crystal  space group  method  electron-phonon resistivity at 300 K [micro-ohm cm]
MoPt  P-6m2  GGA-PBEsol  10